Computed values

* Sr2Ag7Al12 (P-6, hexagonal): r²SCAN average volume of strontium atoms by Bader partitioning 19.0 Å³, average volume of silver atoms by Bader partitioning 28.4 Å³, average volume of aluminum atoms by Bader partitioning 13.5 Å³
* Rb2TlGaF6 (Fm-3m, cubic): r²SCAN Ga 4s orbital occupancy per atom 0.4, gallium 4s band centre (filled states only, valence band top at zero) -6.39 eV, Ga 4p orbital occupancy per atom 0.6, gallium 4p band centre (filled states only, valence band top at zero) -4.34 eV, F 2p orbital occupancy per atom 5.6, fluorine 2p band centre (filled states only, valence band top at zero) -2.99 eV
* Ca2RhAu (P4/mmm, tetragonal): r²SCAN 450 nm reflectance 54 %, 550 nm reflectance 62 %, 633 nm reflectance 66 %, 650 nm reflectance 67 %
* BaCu2AlS4 (I222, orthorhombic): r²SCAN Vzz at the S nucleus -7.33 ×10²¹ V/m², EFG asymmetry parameter η at the S site 0.74, S NQCC (absolute value) 12.3 MHz, maximum sulfur nuclear quadrupole resonance (NQR) frequency 6.69 MHz
* ZrTaCo2 (P21/m, monoclinic): r²SCAN absolute local spin moment on Co including SOC 0.85 Bohr magnetons
* C9H22ClNO6 (P-1, triclinic): r2SCAN+rVV10 E_form -0.47 eV/atom
* melilite-type Ba2FeGe2O7: HSE calculated smallest valence-to-conduction band separation at the same k-point 2.49 eV
* face-centered cubic Li: r²SCAN E_form 0.00 eV/atom
* CaYAu4 (Amm2): r²SCAN E_form -0.73 eV/atom
* Ca5Au4 (P21/c): r²SCAN perceptual lightness L* 88, CIE 1976 a* coordinate -5, CIE 1976 b* coordinate 10, CIELAB chroma 11
* Mg8Ga2Ge (C2/m, monoclinic): r²SCAN N_4s(EF) of Ga in states/(eV·Ga atom) 0.052, N_4p(EF) of Ga in states/(eV·Ga atom) 0.34, N_4s(EF) of Ge in states/(eV·Ge atom) 0.038, N_4p(EF) of Ge in states/(eV·Ge atom) 0.20
* Zr2CrNi9 (P4/mmm, tetragonal): r²SCAN Js 0.20 T, electron spin polarisation at εF 90 %